1. amorphous gallium-zinc oxide (5:1 Ga:Zn), Zn atom (bonded to 4 O; 3.44 Å from the defect) at interstitial H (charge -1; as a hydroxyl; nearest metals Ga at 2.4 Å, Ga at 2.5 Å, Ga at 2.5 Å, Ga at 2.7 Å and Ga at 2.9 Å): r²SCAN (remark: not checked against measurements; a learned potential made the glass; metals trap two of the electrons; includes a lasting rearrangement of the glass; without the cell's charged background, about 0.2 eV higher per unit of positive charge; with the core hole its sign may differ) initial-state chemical shift of the Zn 1s binding energy from its mean in the defect-free film 0.24 eV, Zn 1s binding energy shift in the initial-state approximation, relative to the same atom without the defect 0.04 eV
2. alpha-Al2O3 (R-3c), Y on Al's site next to interstitial O, charge +1, C1 symmetry: r²SCAN oxygen–oxygen bond distance in the defect centre 1.354 Å, total spin moment m_spin 1 Bohr magnetons
3. the reaction ScBr3* → ScBr2* + Br* on Al/Sc-terminated Al3Sc(111) precovered with 10.3 Sc per nm², 1.16 nm² cell: RPBE//rev-vdW-DF2 saddle-point energy with respect to the gaseous reactant -2.98 eV, ETS(covered) − ETS(clean), both relative to the gas phase -1.76 eV
4. clean (10-10) surface of AlN, C atom (in C9H17HfN2; bonded to 3 H and N; 2.7 Å above the adsorbate-free surface's top heavy atom; one of 2 alike) of reacted HfCp(NMe2)3 (split into C9H17HfN2 (on Al and N) and C2H6N (on Al)), adsorbed at an areal density of 0.59/nm²: HSE06 ΔSCF on r2SCAN+rVV10 geometries (remark: not checked against measurements; other products may be lower) XPS C 1s chemical shift referenced to C bonded to 3 H and one N in gaseous tris(dimethylamido)cyclopentadienylhafnium -0.39 eV
5. Ge/Ce co-doped tetragonal Hf0.5Zr0.5O2 (P42/nmc) with 3.12% Ge and 3.12% Ce on the cation sites, zero external stress, random alloy modelled by one Hf15Zr15GeCeO64 SQS: r2SCAN+rVV10 (remark: not checked against measurements) Hill bulk modulus, BH 187 GPa, polycrystalline shear modulus in the Hill approximation 61 GPa
6. HfO2(-111) (monoclinic, hydroxylated, terminal OH 2.3/nm², bridging OH 2.3/nm²), band of the bend of OH bonded to two Hf (the 3rd highest in wavenumber of 5 such; 2 modes per cell) at the reacting site after the step O-H* + TiCl4 → O-TiCl3* + HCl, 1.3 nm² surface cell: rev-vdW-DF2 (remark: such values missed their lab check in r2SCAN+rVV10; the product may have lower forms) intensity-weighted band center in the harmonic approximation 927 1/cm
7. α-cristobalite SiO2(101) with 4.9 single silanols per nm², band of the O-H stretch of hydrogen-bonded OH bonded to Hf and Si (one mode per cell) at the reacting site before the step O-HfCl3* + H2O2 → O-HfCl2(OOH)* + HCl (earlier: HfCl4 binds at O-H and loses Cl as HCl), 1.6 nm² cell: GGA-PBEsol (remark: such values missed their lab check in r2SCAN+rVV10) vibrational frequency in the harmonic approximation 3267 1/cm
8. Pb single atom on a free-standing 1H-MoTe2 monolayer with a single O-for-Te substitution in the top Te layer, deposited from above, final relaxed position, 63 atoms in the periodic sheet: r2SCAN+rVV10 energy of the highest occupied state referenced to the atom-side vacuum level -4.08 eV, lowest unoccupied eigenvalue aligned to the electrostatic vacuum potential on the atom's side -3.72 eV
9. V_O near the a-La2O3/a-HfO2 interface, 0.5 Å into the amorphous La2O3 from interface 1, total charge 0, reaction: the O vacancy + H2 → 2 H on its cations: RPBE (remark: one path at one site in one model; the start was held apart, and is no minimum; the H2 is bound to the site; not checked against measurements) energy of the final state relative to the initial state -2.25 eV
10. orthorhombic TiSi2 (Fddd, no. 70), bound I–vacancy pair, with the vacancy on the Si site,: r2SCAN+rVV10 on rescaled r2SCAN geometries (remark: not checked against measurements; the small cell strains the interstitial, raising its energy) log10 of the vacancy concentration per host atom required to trap 50% of the I at 100 °C -65.1, log10 of the vacancy concentration per host atom required to trap 50% of the I at 400 °C -36.1, log10 of the vacancy concentration per host atom required to trap 50% of the I at 800 °C -22.7
11. the aqueous cleavage of the Si-O bond of Si(OH)2F-OSiH3 (a cluster model of SiO2) by OH⁻, 4 further explicit waters, etchant at 1 mol/L, associative path: DLPNO-CCSD(T)/CBS//B3LYP-D4 plus ωB97M-V/SMD solvation (remark: this method missed its lab check; the change with temperature is unreliable) log10 of the pseudo-first-order Eyring rate constant per bond in s⁻¹ at 80 °C and 1 mol/L etchant 2.9
12. ScF3(100) at its fivefold site, ligand transfer F* + GeCl4 → Cl* + GeFCl3, which hands Cl to a top Sc atom (originally bonded to 5 F), 1.62 nm² supercell: rev-vdW-DF2//r2SCAN+rVV10 (remark: r2SCAN+rVV10 missed its lab check on barriers) reaction barrier with respect to the adsorbed reactant 0.42 eV, transition-state energy relative to the separated reactants -0.03 eV, reverse activation energy from the adsorbed products 0.19 eV, effective activation energy Ea,eff (largest uphill climb from any state to a later one, desorption included) 0.70 eV